| Compound | Symmetry | Case | Functional | Remark | Result |
|---|---|---|---|---|---|
| clean p(2×2)-reconstructed Ge(100) surface with buckled dimers | - | etch step CF4(g) → CF3 (on 1 Ge) + F (on 1 Ge) (CF4 breaking its C-F bond), 1.28 nm² cell | RPBE//r2SCAN+rVV10 | not checked against measurements | E(TS) − E(adsorbed state) 1.40 eV; transition state energy with respect to the separated reactants 1.58 eV; reverse barrier 2.46 eV; overall energy barrier (largest energy rise from any state to any later state) 1.58 eV |
| gas-phase reaction Te(OiPr)2 + H2O → Te(OH)(OiPr) + iPrOH | - | - | ωB97M(2)//PBE0-D3(BJ) | not checked against measurements | enthalpy of reaction at 298 K 16.1 kJ mol⁻¹ |
| the gas-phase dissociation Ge(OH)(OiPr)⁺ → Ge(OH)⁺ + OiPr | - | - | ωB97M-V//ωB97X-D3(BJ) | not checked against measurements | energy change on dissociation at 0 K 1.65 eV |
| wurtzite GaN with Zr on 18.8% of the cation sites and compensating vacancies on 6.25% of the cation sites | - | stress-free, one quasi-random Ga36Zr9N48 cell | r2SCAN+rVV10 | not checked against measurements | clamped static relative permittivity perpendicular to the c axis 11.46; static k value along c at fixed strain 18.95 |
| zinc-blende AlP | F-43m | interstitial Cu, charge +1, no free-carrier scattering, 1e20 defects/cm³ | PBEsol (partly with r2SCAN force constants) + T-matrix and Boltzmann transport | the same calculation in r2SCAN missed its lab check on dopants that give free carriers; the defect's scattering is probably a little low | average phonon-defect scattering rate at 1 THz due to force-constant changes only 0.0068 ns⁻¹; average phonon-defect scattering rate at 1.5 THz due to force-constant changes only 0.057 ns⁻¹; average phonon-defect scattering rate at 2 THz due to force-constant changes only 0.34 ns⁻¹; average phonon-defect scattering rate at 3 THz due to force-constant changes only 18 ns⁻¹; average phonon-defect scattering rate at 4 THz due to force-constant changes only 35 ns⁻¹; average phonon-defect scattering rate at 6 THz due to force-constant changes only 57 ns⁻¹ |
| single Sb-for-Nb substitution 1.2 Å under the terminating Si plane of NbSi2(10-12) | - | Sb relaxes off the site | RPBE on rescaled rev-vdW-DF2 geometries | the same calculation in rev-vdW-DF2 missed its lab check on pure metals | energy change on replacing one niobium atom with antimony drawn from gaseous SbH3 less 3/2 H2, the removed atom going to solid niobium 0.93 eV |
| gas-phase dissociative ionization e⁻ + SnMe3Br → SnMe2Br + CH3⁺ + 2 e⁻ | - | - | PBE0-D3(BJ)//ωB97X-D3(BJ) | not checked against measurements | thermochemical threshold at 0 K 12.82 eV |
| LiCu2Ge | Fm-3m, No. 225 | - | RPBE + Boltzmann transport | the same calculation in r2SCAN missed its lab check | phonon-limited electrical resistivity at 295 K 8.41 μΩ-cm; phonon-limited electrical resistivity at 373 K 10.8 μΩ-cm; phonon-limited electrical resistivity at 673 K 19.8 μΩ-cm |
| otherwise clean Si(001)-2×1, with one C atom as the first atom's partner in its dimer | - | reaction Cl* + H* → HCl(g) (recombinative desorption) at neighbouring atoms of two dimers in one row (Si-Cl and Si-H), 2.36 nm² cell | r2SCAN+rVV10 | - | difference in zero-point energy between the separated products and the reactant state (products minus reactant) -0.08 eV |
| substitutional Ru on the Hf site in freestanding 1T-HfS2 monolayer | - | - | HSE06 | a charge is only barely stable | favoured charge state q for E_F in the middle of the gap -1 e; highest stable charge state 1 e; lowest stable charge state -2 e |
| polar o-ZrO2 with 6.25% of the cations replaced by Ti | - | (001) film at 0% biaxial strain, one quasi-random Zr30Ti2O64 cell, single domain, axis 1 the long one and 3 along the polarization as counted from fluorite | LDA | not checked against measurements | elastic constant C44 84 GPa; elastic constant C55 88 GPa; elastic constant C66 128 GPa |
| atomic I adsorbed on N/Ti-terminated TiN(100) | - | - | RPBE//rev-vdW-DF2 | the same calculation in rev-vdW-DF2 missed its lab check on binding energies | adsorption free energy in the harmonic approximation at 200 °C and 10 Pa -1.58 eV; adsorption free energy in the harmonic approximation at 300 °C and 10 Pa -1.38 eV; adsorption free energy in the harmonic approximation at 400 °C and 10 Pa -1.18 eV |
| gas-phase reaction Ta(NEtMe)5 → Ta(NHMe)(NEtMe)4 + C2H4 | - | - | transition-state theory on PBE0-D3(BJ) | not checked against measurements | log10 of the high-pressure-limit rate constant in s⁻¹ at 200 °C -15.8; log10 of the high-pressure-limit rate constant in s⁻¹ at 300 °C -10.7; log10 of the high-pressure-limit rate constant in s⁻¹ at 400 °C -7.1 |
| In_Al defect near the interface between amorphous Al2O3 and the amorphous InGaZnO4 beneath it | - | 1.4 Å into the amorphous Al2O3 from interface 1, at a site bonded to 4 O | TASK | one site in one model; shallow levels aren't counted | stable charge state across the a-InGaZnO4 band gap 0.00 e |
| the reaction Al(hfac)(CH3)2* → Al(CH3)2* + hfac* on Rh(111) | - | hfac: hexafluoroacetylacetonate | optB88-vdW//rev-vdW-DF2 | the same calculation in rev-vdW-DF2 missed its lab check; a bond is so stretched that an adsorbate may be little more than its pieces; DFT didn't follow the whole path | activation energy from the adsorbed reactant 1.04 eV |
| Al(CH3)/IrAl(110), Al/Ir-terminated surface | - | 1.02 nm² cell | rev-vdW-DF2 | not checked against measurements; at best metastable in rev-vdW-DF2; a forced packing, past saturation | mean formation energy per adsorbate at 11.7 per nm², against Al(s), CH4(g) and H2(g) 0.21 eV |
| interstitial boron at the Σ3 (111)[1-10] symmetric tilt GB in RuAl (CsCl structure type) | - | most stable site, one solute atom per 0.62 nm² | r2SCAN | - | smallest B-Ru spacing around the B solute 2.00 Å; smallest B-Al spacing around the B solute 2.21 Å; net Bader charge of the B solute -0.52 e; Voronoi volume V_V of solute B 10.0 Å^3 |
| the gas-phase dissociative ionization e⁻ + CdH → Cd⁺ + H + 2 e⁻ | - | - | CCSD(T)//ωB97X-D3(BJ) | not checked against measurements | thermochemical threshold at 0 K 9.62 eV |
| a-Al2O3 (7.2 OH/nm²) | - | B atom (bonded to 3 Cl, and to O of the surface) of intact adsorbed BCl3, coverage 0.90 per nm² | PBEsol ΔSCF on r2SCAN+rVV10 geometries | not checked against measurements; one small patch, and a learned potential made the glass; the surface is metastable, as it has a lower form; a bond of the surface opens | ΔE_B(B 1s) relative to B bound to 3 Cl in BCl3(g) -1.92 eV |
| an N dangling bond (backed by two Si) with added H near the interface of SiO2 on Si3N4 | - | 0.4 Å into the amorphous Si3N4 from interface 1 | HSE06 | one site in one model; a lower structure may be missing; not checked against measurements | binding energy of H relative to a free H atom (positive if bound), charge state 0 before and after binding 5.02 eV; detachment energy of hydrogen as a free atom when the Fermi level lies at the valence band edge of amorphous Si3N4 5.02 eV; binding energy with respect to atomic H (positive = exothermic binding) at E_F = E_V + E_g/2 of amorphous Si3N4 3.57 eV; detachment energy of hydrogen as a free atom when the Fermi level lies at the conduction band edge of amorphous Si3N4 1.35 eV |
| wurtzite AlN | P63mc | B on Al's site next to Mg on Al's site, in its lowest form at each charge | HSE06 | not checked against measurements | variation in defect formation energy with Fermi level at the top of the valence band, charge state +1, isotropic volume change of -1.5% 26 meV; variation in defect formation energy with Fermi level at the top of the valence band, charge state +1, isotropic volume change of +1.5% -34 meV; ΔE_form (-2% biaxial strain, (001) plane, q = +1, E_F at VBM) 2 meV; ΔE_form (+2% biaxial strain, (001) plane, q = +1, E_F at VBM) -67 meV; formation energy at -1% strain under [100] uniaxial stress relative to the unstrained crystal, charge state +1, energetically most favourable orientation, Fermi level at the valence band maximum -61 meV; formation energy at +1% strain under [100] uniaxial stress relative to the unstrained crystal, charge state +1, energetically most favourable orientation, Fermi level at the valence band maximum -40 meV |
| Cu(hfac)2 adsorbed on Al-terminated θ-CuAl2(001) precovered with 2.7 C2H5 per nm² | - | 1.83 nm² cell, hfac: hexafluoroacetylacetonate | rev-vdW-DF2 | the surface itself rearranges; it may split as it lands | Bader charge on the adsorbate (net) -4.87 e; work function change upon adsorption, ΔΦ 0.40 eV; upper end of the adsorbate's harmonic vibrational spectrum 3115 1/cm |
| gaseous MoCl3(OiPr) | - | name: trichloro(isopropoxo)molybdenum | ωB97M-V//ωB97X-D3(BJ) | not checked against measurements | VIE 8.39 eV; adiabatic IP 7.98 eV; VEA 1.46 eV; adiabatic EA 2.46 eV; VDE (anion) 3.33 eV |
| germanium (space group Fd-3m) substitutionally doped with bismuth to 3.4×10²⁰ atoms/cm³ (0.781 atomic percent) | - | periodic array of neutral dopants, at the undoped r2SCAN lattice, site symmetry -43m | r2SCAN | not checked against measurements | average distance from Bi to its nearest neighbors 2.690 Å; Bi displacement from the substitutional site 0.00 Å; average first-shell distance around the replaced atom in the undoped lattice 2.458 Å |